Compound; Case; Functional; Remark; Result
gaseous [(GaI3)2]⁺; doublet, rearranged, cation of: gallium triiodide dimer; ωB97X-D3(BJ); -; "energy of zero-point vibrations 0.151 eV; lowest harmonic vibrational wavenumber 32 cm-1; highest ν_harm 321 cm-1"
gaseous GeMeBr3⁻; doublet, anion of: tribromo(methyl)germane; ωB97X-D3(BJ); -; "energy of zero-point vibrations 1.057 eV; lowest harmonic vibrational wavenumber 25 cm-1; highest ν_harm 3177 cm-1"
gaseous Rh(C5Me5)(C2H4); name: (ethylene)(pentamethylcyclopentadienyl)rhodium; ωB97X-D3(BJ); -; energy of zero-point vibrations 7.554 eV
gaseous SiMe2(iBu); name: isobutyldimethylsilicon; ωB97X-D3(BJ); -; energy of zero-point vibrations 5.349 eV
gaseous GeMe2⁺; doublet, cation of: dimethylgermanium; ωB97X-D3(BJ); -; energy of zero-point vibrations 1.943 eV
gaseous SnMeF2⁺; singlet, cation of: difluoro(methyl)tin; ωB97X-D3(BJ); -; "energy of zero-point vibrations 1.105 eV; lowest harmonic vibrational wavenumber 75 cm-1; highest ν_harm 3214 cm-1"
gaseous BMe(NMe2)2⁺; doublet, cation of: bis(dimethylamino)(methyl)borane; ωB97X-D3(BJ); -; energy of zero-point vibrations 5.645 eV
gaseous BiF⁺; doublet, cation of: bismuth monofluoride; ωB97X-D3(BJ); -; "energy of zero-point vibrations 0.041 eV; harmonic frequency 668 cm-1"
gaseous AlHMe2⁻; doublet, anion of: hydridodimethylaluminium (DMAH); ωB97X-D3(BJ); the ion is at best metastable; energy of zero-point vibrations 2.064 eV
gaseous Ge(dmamp)2; name: bis(1-dimethylamino-2-methyl-2-propoxo)germanium; ωB97X-D3(BJ); -; energy of zero-point vibrations 10.995 eV
gaseous GeF2Cl⁺; singlet, cation of: chlorodifluorogermyl radical; ωB97X-D3(BJ); -; energy of zero-point vibrations 0.176 eV
gaseous GeEt3Cl; name: chlorotriethylgermane; ωB97X-D3(BJ); -; energy of zero-point vibrations 5.431 eV
gaseous nBuNH2; name: butylamine; ωB97X-D3(BJ); -; energy of zero-point vibrations 4.105 eV
gaseous MoCl2(NCMe)2⁺; quartet, cation of: bis(acetonitrile)dichloromolybdenum; ωB97X-D3(BJ); -; energy of zero-point vibrations 2.653 eV
gaseous SnH2(py); name: dihydrido(pyridine)tin; ωB97X-D3(BJ); -; energy of zero-point vibrations 2.821 eV
gaseous CoCl2⁺; quintet, cation of: cobalt dichloride; ωB97X-D3(BJ); -; energy of zero-point vibrations 0.066 eV
gaseous IF⁻; doublet, anion of: iodine monofluoride; ωB97X-D3(BJ); -; "energy of zero-point vibrations 0.018 eV; harmonic frequency 286 cm-1"
gaseous MoOClI; name: chloroiodooxomolybdenum; ωB97X-D3(BJ); -; energy of zero-point vibrations 0.134 eV
gaseous Ge(OMe)⁻; triplet, anion of: methoxogermanium; ωB97X-D3(BJ); -; "energy of zero-point vibrations 1.096 eV; lowest harmonic vibrational wavenumber 110 cm-1; highest ν_harm 2989 cm-1"
gaseous Ru(C2H4)(CO)4⁻; doublet, anion of: tetracarbonyl(ethylene)ruthenium; ωB97X-D3(BJ); -; energy of zero-point vibrations 2.329 eV
gaseous W(NtBu)2⁻; doublet, anion of: bis(tert-butylimido)tungsten; ωB97X-D3(BJ); -; energy of zero-point vibrations 6.871 eV
gaseous W(NtBu)2⁺; doublet, cation of: bis(tert-butylimido)tungsten; ωB97X-D3(BJ); -; energy of zero-point vibrations 6.959 eV
gaseous HfF2(OH)⁺; singlet, cation of: difluoro(hydroxo)hafnium; ωB97X-D3(BJ); -; "energy of zero-point vibrations 0.467 eV; lowest harmonic vibrational wavenumber 119 cm-1; highest ν_harm 3889 cm-1"
gaseous InMe(OH)2⁺; doublet, cation of: dihydroxo(methyl)indium; ωB97X-D3(BJ); -; energy of zero-point vibrations 1.681 eV
gaseous InMe2(OSiH3); name: dimethyl(siloxo)indium; ωB97X-D3(BJ); -; energy of zero-point vibrations 2.742 eV
gaseous Sb(OEt)2⁻; singlet, anion of: diethoxoantimony; ωB97X-D3(BJ); -; energy of zero-point vibrations 3.792 eV
gaseous IrO2H; name: hydridodioxoiridium; ωB97X-D3(BJ); -; energy of zero-point vibrations 0.363 eV
gaseous AlBr3(OMe2); name: tribromo(dimethyl ether)aluminium; ωB97X-D3(BJ); -; energy of zero-point vibrations 2.369 eV
gaseous Hf(MeCp)2Me(OMe)⁻; doublet, anion of: methoxo(methyl)bis(methylcyclopentadienyl)hafnium; ωB97X-D3(BJ); "more diffuse functions might bind the anion more; the ion is at best metastable"; energy of zero-point vibrations 8.124 eV
gaseous SeI3⁻; singlet, anion of: selenium triiodide; ωB97X-D3(BJ); -; energy of zero-point vibrations 0.046 eV
gaseous IrI(CO)3⁻; doublet, anion of: tricarbonyliodoiridium; ωB97X-D3(BJ); -; "energy of zero-point vibrations 0.674 eV; lowest harmonic vibrational wavenumber 27 cm-1; highest ν_harm 2092 cm-1"
gaseous Sn(O2CH)⁺; singlet, cation of: (formato)tin; ωB97X-D3(BJ); -; "energy of zero-point vibrations 0.640 eV; lowest harmonic vibrational wavenumber 272 cm-1; highest ν_harm 3165 cm-1"